* MgO (Fm-3m), neutral Mg vacancy, 54-atom cell: r2SCAN+rVV10 M_tot per cell 2 μ_B, highest spin moment of any atom 0.201 μ_B
* rhombohedral Ca3SiO5 (R3m): LDA calculated maximum gap around the Fermi energy 3.185 eV, calculated electronic gap between occupied and empty levels 3.185 eV
* orthorhombic Sn3HfO8 (Pmmm, #47), neutral Sn monovacancy (VSn) (site 1 of 3), 24-atom supercell, referenced to the pure elements: SevenNet-0 (machine-learned potential) defect formation energy 11.6 eV
* rhombohedral SnPbSTe (R3m, #160), (11-20) slab, 4.3 Å thick: GGA-PBEsol average nearest-neighbor distance 2.715 Å, z_max − z_min of the slab's atomic positions 2.171 Å, shortest interatomic distance 2.603 Å